| compound | system | method | remark | E$_a$,app (from the gas-phase reactant) [eV] | coverage-induced shift of the transition-state energy from its clean-surface value, both relative to the gas phase [eV] |
|---|---|---|---|---|---|
| reaction MoH2(EtCp)2* → MoH2(cyclo[C(CH2CH2)CHCHCHCH])(EtCp)* + H* on Mo(110) precovered with 1.7 (EtCp) per nm² | 1.75 nm² cell | optB88-vdW//rev-vdW-DF2 | the same calculation in rev-vdW-DF2 missed its lab check on clean surfaces' barriers | -2.56 | 1.24 |